{"formula": "ZnSnO3", "sg": "R32", "xc": "LDA", "B0 [GPa]": 187}
{"formula": "titanium tin sulfide (TiSnS4)", "sg": "P3m1", "case": "pressurized to 0.5 GPa", "xc": "PBE+D3(BJ)", "unit cell dimension a [Å]": 3.522, "c-axis lattice parameter [Å]": 11.34, "calculated density [g/cm^3]": 4.019, "mean NN distance [Å]": 2.493, "smallest first-neighbour distance of titanium [Å]": 2.443, "first-shell Ti bond distance (max.) [Å]": 2.449}
{"formula": "AlO4RbSi", "sg": "P63", "xc": "SevenNet-l3i5 (machine-learned potential)", "E_form [eV atom⁻¹]": -2.79}
{"formula": "MgZn5O6", "sg": "P3m1", "case": "+2% biaxial strain in the (0001) plane", "xc": "PET-OMat-S (machine-learned potential)", "energy relative to the unstrained structure [meV atom⁻¹]": 6.334, "average of the two in-plane principal stresses (tension taken as positive) [GPa]": 3.972}
{"formula": "gold copper bromide (AuCuBr2)", "sg": "P-4m2", "xc": "PBE+D3(BJ)", "calculated electronic band gap [eV]": 0.28}
{"formula": "cobalt indium antimonide (Co2InSb)", "sg": "P21", "xc": "PBEsol", "remark": "doubtful: the average over energy may be far from the value at the Fermi level itself, and can even change the other way", "DOS within ~0.2 eV of EF [states/eV per atom]": 0.597}
{"formula": "zirconium selenide (ZrSe2)", "sg": "P-3m1", "case": "+2% axial strain in the [1-100] direction", "xc": "PBE+D3(BJ)", "atomic volume [A^3/atom]": 24.5}
{"formula": "ordered Ta0.5Nb0.5N", "sg": "Imm2", "case": "uniaxial ε_[001] = +3%, ε⊥ = 0", "xc": "AM05", "remark": "doubtful", "DOS within ~0.2 eV of EF [states/eV per atom]": 0.072}